Simulation summary

According to r2SCAN+rVV10, the reaction O-H* + ZrCp(NMe2)3 → O-Zr(C5H5)(NMe2)2* + HNMe2 (first ligand exchange) on hydroxylated m-HfO2(001) with 7.6 bridging OH groups per nm² (1.06 nm² cell) (remark: crowded by its periodic images) has a d(H–N) at the TS (bond formed) of 1.50 Å, a d(Zr–O) at the TS (bond formed) of 2.45 Å, a transition-state interatomic distance of the O–H bond broken in the reaction of 1.10 Å, a transition-state interatomic distance of the Zr–N bond broken in the reaction of 2.21 Å and a lower bound on the size of the imaginary frequency along the reaction coordinate at the TS of 129 1/cm.
At the r2SCAN+rVV10 level, the reaction SiMe3(NEt2) → C7H18NSi* + H* (by C-H scission, with the H going to the surface's N; SiMe3(NEt2) = (diethylamino)trimethylsilane) on bare TiN(100) surface (1.16 nm² cell) shows a dTS(H–N) of the bond formed in the reaction of 1.25 Å, a C–H separation at the saddle point for the bond that breaks of 1.54 Å and a lower bound for the imaginary normal-mode frequency of the first-order saddle point of 1209 1/cm.
According to r2SCAN+rVV10, the reaction SiMe3(NHSiMe3) → hmds* + H* (by N-H scission, opening one of the surface's Si-N bonds; SiMe3(NHSiMe3) = hexamethyldisilazane) on amorphous Si3N4, surface groups: 4.3 NH2/nm² + 4.3 NH/nm² (1.16 nm² cell) (remark: one patch of a glass that a learned potential made; the saddle covers only part of the step; the slab has a lower form) has a dTS(H–N) of the bond formed in the reaction of 1.01 Å, a dTS(N–Si) of the bond formed in the reaction of 2.71 Å, a N–H separation at the saddle point for the bond that breaks of 2.38 Å, a N–Si separation at the saddle point for the bond that breaks of 1.87 Å and a lower bound for the imaginary normal-mode frequency of the first-order saddle point of 85 1/cm.
At the r2SCAN+rVV10 level, the reaction O-Hf(C5H5)(NMe2)2* + H2 → O-HfH(C5H5)(NMe2)* + HNMe2 (co-reactant's ligand exchange; following O-H* + HfCp(NMe2)3 → O-Hf(C5H5)(NMe2)2* + HNMe2; the grafted Hf is bonded to one O of the surface) on silanol-terminated SiO2(101) in the α-cristobalite structure, αOH = 4.9 OH/nm² (single silanols only) (1.63 nm² cell) shows a d(H–N) at the TS (bond formed) of 1.35 Å, a d(Hf–H) at the TS (bond formed) of 2.06 Å, a R(H-H) in the transition-state geometry, bond broken of 1.01 Å, a transition-state interatomic distance of the Hf–N bond broken in the reaction of 2.17 Å and a lower bound on the size of the imaginary frequency along the reaction coordinate at the TS of 1093 1/cm.